Simulation summary

crystal  case  theory  remark  result
α-cristobalite SiO2(101) surface with 4.9 single silanol groups per nm²  band of the Si-O stretch of O bonded to Hf and Si (mixed with the Hf-O stretch of O bonded to Hf and Si; one mode per cell) at the reacting site after the step O-HfCl(OH)2* + H2O → O-Hf(OH)3* + HCl (earlier: HfCl4 binds at O-H and loses Cl as HCl, then H2O replaces the grafted group's Cl with OH, releasing HCl (twice)), A_cell = 1.6 nm²  PBEsol  not checked against measurements; the product may have lower forms; rough, from few k-points  sum of the two in-plane components of the infrared intensity per cell 100 km/mol
pristine (001) facet of monoclinic-phase HfO2  ordered monolayer of the phosphonic acid C6H6F9O3P (R-PO(OH)2 → RPO3H* + H*, R = 1H,1H,2H,2H-perfluorohexyl, H* on a surface anion), 3.79 molecules/nm², 1 per cell  optB88-vdW on rev-vdW-DF2 geometries  this kind of calculation missed its lab check; such changes were mostly too negative; the surface may rebuild to a lower form  ΔWF upon coating (vacuum-level offset, band bending not included) 0.13 eV